Task: estimate the r2SCAN result for FeAuBi3 (P21/m).
Answer: calculated density 11.50 g/cm³, mean nearest-neighbour distance 2.765 angstrom, cell length a 7.917 angstrom, b 4.088 angstrom, c 7.959 angstrom and ∠(a, c) of the conventional cell 99.40 degrees

Task: estimate the r2SCAN result for intermetallic AgSc4Zr (P4/mmm, #123).
Answer: calculated density 4.544 g/cm³, mean nearest-neighbour distance 3.078 angstrom, cell length a 3.240 angstrom, c 13.19 angstrom and average distance from the Ag site to its 12 nearest neighbors 3.049 angstrom

Q: What does HSE06 give for SrCaTi2SnO8 (Cm, #8)?
A: The calculated density is 4.495 g/cm³, the mean nearest-neighbour distance is 2.014 angstrom, the cell length a is 11.52 angstrom, the b is 6.125 angstrom, the c is 5.273 angstrom and the ∠(a, c) of the conventional cell is 111.0 degrees.

Q: What does r2SCAN give for MgCd2HgO4 (Cmmm)?
A: The calculated density is 8.542 g/cm³, the mean nearest-neighbour distance is 2.231 angstrom, the cell length a is 6.528 angstrom, the b is 9.415 angstrom, the c is 3.249 angstrom and the average distance between Cd and its 6 nearest neighbours is 2.328 angstrom.

Q: What does r2SCAN give for ordered LiIn0.5Al0.5SeS (C2, #5)?
A: The calculated density is 3.420 g/cm³, the mean nearest-neighbour distance is 2.374 angstrom, the cell length a is 8.173 angstrom, the b is 10.96 angstrom, the c is 5.728 angstrom and the ∠(a, c) of the conventional cell is 134.4 degrees.

Q: What does PBEsol give for Hf4CO3 (Pm-3m, #221)?
A: The calculated density is 13.76 g/cm³, the mean nearest-neighbour distance is 2.269 angstrom, the cell length a is 4.538 angstrom and the average distance from the O site to its 6 nearest neighbors is 2.269 angstrom.

Q: What does PBEsol give for intermetallic Zr3PtCu2Zn3 (P-62m, #189)?
A: The calculated density is 9.066 g/cm³, the mean nearest-neighbour distance is 2.627 angstrom, the cell length a is 7.070 angstrom, the c is 3.351 angstrom and the average distance from the Cu site to its 9 nearest neighbors is 2.685 angstrom.

Q: What does r2SCAN give for intermetallic CaPt2Zn3 (P6/mmm, #191)?
A: The calculated density is 9.997 g/cm³, the mean nearest-neighbour distance is 2.681 angstrom, the cell length a is 5.369 angstrom, the c is 4.168 angstrom and the average distance from the Ca site to its 18 nearest neighbors is 3.299 angstrom.